Simulation summary

With r²SCAN, we obtain for MoRu4Co3 in No. 35 (3 GPa) a magnetic moment per atom of 0.47 μB/atom.
Calculations on K5AgAs2 in No. 166 (same cell size and shape as Rb5AgAs2) with r²SCAN yield a calculated E_g^dir of 0.857 eV.
Calculations on CdZrF6 in R-3 with HSE06+BSE yield an E_B of the lowest-lying direct exciton of 2.642 eV, an energy of the first bright exciton of 6.493 eV and an index of refraction n at a wavelength of 589 nm accounting for electron-hole attraction of 1.525.
Calculations on Na4HF3 in No. 221 with HSE yield a calculated E_g^dir of 6.860 eV.